DFT results

tetragonal Al4P2AsSb [I-4]
functional: PET-OMat-S (machine-learned potential)
elastic Debye temperature: 399.4 K

rhombohedral Cu2TaNbO6 [R-3], m/n superlattice, m = 1, n = 1
functional: MACE-MPA-0 (machine-learned potential)
elastic Debye temperature: 445.6 K

monoclinic ordered PdSi0.25Ge0.75 [Pm]
functional: PET-OMat-S (machine-learned potential)
elastic Debye temperature: 298.5 K

monoclinic ScGaAlBP4 [Pm], m/n superlattice, m = 1, n = 1
functional: PET-OMAD-S (machine-learned potential)
elastic Debye temperature: 408.5 K

HfZrTi2N4 [Cm], 1 + 1 superlattice
functional: MACE-MPA-0 (machine-learned potential)
elastic Debye temperature: 598.0 K